First-principles data

Task: estimate the DFT (PBEsol) result for Ti$_2$Co$_2$NiSi$_4$ [P3m1, #156] (+1.5% (11$\bar{2}$0) biaxial strain, out-of-plane dimension fixed).
Answer: mean NN distance 2.353 Å, shortest Ni–neighbor distance in the first coordination shell 2.345 Å and maximum first-shell bond length around nickel 2.536 Å

Q: What does PBE+D3(BJ) give for BiTaTe$_4$ [Pmn2$_1$, #31] (+0.8% (001) biaxial strain)?
A: The volume per atom is 30.7 Å³ per atom.

Task: estimate the DFT (PBEsol) result for Mg$_6$ZnSe$_7$ [R$\bar{3}$m, #166].
Answer: lowest zone-center optical phonon frequency (negative if imaginary) 39.45 cm⁻¹

Q: What does DFT (PBEsol) give for ordered Cd$_{0.5}$Zn$_{0.5}$O [P3m1, #156] (at a pressure of 20 GPa)?
A: The a-axis lattice constant is 3.162 Å, the crystal density is 7.179 g/cm3, the mean NN distance is 1.957 Å, the shortest Zn–neighbor distance in the first coordination shell is 1.856 Å, the maximum first-shell bond length around zinc is 1.929 Å and the ΔV/V$_0$ is -12.57 %.